Simulation summary

| crystal | space group | case | functional | work function [eV] |
|---|---|---|---|---|
| monoclinic Fe2Co2Al7 | C2/m | (010)-oriented surface, 7.4 Å film | GGA-PBEsol | 4.1 |
| trigonal TaMoAs2 | P-3m1 | (10-10)-oriented surface, 8.6 Å film | GGA-PBEsol | 4.6 |
| tetragonal Ti2Ag | I4/mmm | (100)-oriented surface, 5.8 Å film | LDA | 3.8 |
| orthorhombic NbCoAl | Pnma | (001)-oriented surface, 10.9 Å film | HSE06 | 4.1 |